{"formula": "Si2Cl6 on the hydroxylated (-111) facet of monoclinic-phase HfO2 bearing both terminal (2.3 nm⁻²) and bridging (2.3 nm⁻²) OH", "case": "coverage 0.76 × 10¹⁴ cm⁻², molecular state", "xc": "r2SCAN+rVV10", "remark": "partly dissociated, with a bond stretched by over 18%; at best metastable, as a reacted form is lower in r2SCAN+rVV10", "shortest interfacial Cl-Hf bond, adsorbate Cl to substrate Hf [Å]": 2.61, "shortest interfacial Si-O bond, adsorbate Si to substrate O [Å]": 1.72, "largest-magnitude change in Si-Cl bond length on adsorption (signed) [Å]": 0.470, "largest-magnitude change in Si-Si bond length on adsorption (signed) [Å]": 0.035}